Formula, Case, Method, Remark, Result
the reaction MoO2Br2* → MoO2Br* + Br* on Mo(110) precovered with 10.7 O per nm², 1.12 nm² cell, harmonic transition-state theory on r2SCAN+rVV10//rev-vdW-DF2, "the same calculation in rev-vdW-DF2 missed its lab check on clean surfaces' barriers; the layer has a lower arrangement that the search missed; the barrier may be too high, as the path starts above the reactants' lowest state; the layer rearranges into a higher form than its reference, and a lower one may exist", "log₁₀ of the reaction probability per gas-surface collision at 300 °C, without blocking by the layer 0.0"
the reaction Cu(hfac)2* → Cu(CF3C(O)CC(CF3)O)(hfac)* + H* on Al-terminated θ-CuAl2(001) precovered with 21.9 Cu per nm², "1.83 nm² cell, hfac: hexafluoroacetylacetonate", harmonic transition-state theory on r2SCAN+rVV10//rev-vdW-DF2, "the same calculation in rev-vdW-DF2 missed its lab check on clean surfaces' barriers; the surface itself rearranges; counts from the reactant's rearranged layer; the layer is metastable; may be too fast, as any rise to the separated fragments isn't counted", log10 of the reactive sticking coefficient at 300 °C 0.0
reaction Ru(cymene)(chd)* → Ru(chd)* + cymene* on Ru(0001) precovered with 10.1 H per nm², "1.59 nm² cell, chd: 1,3-cyclohexadiene, cymene: p-cymene", harmonic transition-state theory on rev-vdW-DF2, "this method missed its lab check on clean surfaces' barriers; the search may have missed a lower arrangement of the layer; the path may rise further; any barrier to entering the layer is left out; only an estimate, as no saddle converged; may be too fast, as any rise to the separated fragments isn't counted", "log₁₀ of the reaction probability per gas-surface collision at 300 °C, without blocking by the layer -1.1"
the reaction CH3OH* → CH3O* + H* on Rh(111) precovered with 6.0 CO per nm², 1.01 nm² cell, harmonic transition-state theory on optB88-vdW//rev-vdW-DF2, the same calculation in rev-vdW-DF2 missed its lab check on clean surfaces' barriers; any barrier to entering the layer is left out, "log₁₀ of the reaction probability per gas-surface collision at 300 °C, without blocking by the layer -2.7"
formation of 2 NH2* from N2H4* on Ir(111) at a precoverage of 7.8 NH nm⁻², simulation cell of 1.03 nm² in the surface plane, harmonic transition-state theory on RPBE//rev-vdW-DF2, "the barrier may be too high, as the path starts above the reactants' lowest state; the layer rearranges into a higher form than its reference, and a lower one may exist; any barrier to entering the layer is left out", "log₁₀ of the reaction probability per gas-surface collision at 300 °C, without blocking by the layer -13.6"